First-principles data

Stillinger-Weber (force field) run on Cd2ZnTe3 in No. 36 finished: min. optical phonon freq. at Γ (imag. as negative) = 43.57 1/cm
PBEsol run on ZrRu2Ge in No. 225 (remark: without LO-TO splitting) finished: highest optical phonon frequency at Γ = 225 1/cm
PBEsol run on HfHgSe2 in No. 156 finished: V/N = 27.1 Å³ per atom
HSE06 run on L21 MnFe2Si, (110) in-plane biaxial strain of +0.8% (remark: doubtful) finished: energy relative to the unstrained structure = -84.37 meV per atom, ⟨σ∥⟩ (tension positive) = -8.274 GPa
HSE06 run on Sr2MnWO6 in No. 87 (remark: not the ground state) finished: magnetic moment = 0.50 μ_B/atom
HSE06 run on MgGa2S2Te2 in No. 5 finished: calculated energy gap = 2.41 eV
HSE06 run on Na2TeBr3Cl3 in Cm finished: calculated minimum vertical band gap = 3.248 eV
LDA run on Sc3PtCu2 in P2/m finished: calculated energy gap = 0.00 eV
PBEsol run on C2Ge7Si3 in P3m1 finished: c33 = 229.9 GPa, c44 = 49.07 GPa, Poisson's ratio (Voigt–Reuss–Hill average) = 0.268, empirically estimated Vickers hardness = 7.364 GPa, longitudinal wave speed cL in a polycrystal = 5.727 km/s, polycrystalline transverse sound velocity = 3.222 km/s
r²SCAN+D3(BJ) run on LaFClI in No. 160, under biaxial strain of +1.5% in the (0001) plane, other dimensions fixed finished: calculated minimum vertical band gap = 3.413 eV
SevenNet-l3i5 (machine-learned potential) run on TaPt3 in No. 221 finished: polycrystalline shear modulus in the Voigt-Reuss-Hill approximation = 57.16 GPa, Hill-averaged Young's modulus = 160.4 GPa, c11 = 343.0 GPa, c12 = 241.8 GPa, c44 = 62.03 GPa, Poisson's ratio (Voigt–Reuss–Hill average) = 0.403
HSE06 run on WAl5 in No. 155, uniaxial strain ε = +2.4% along [1-100] finished: calculated energy gap = 0.00 eV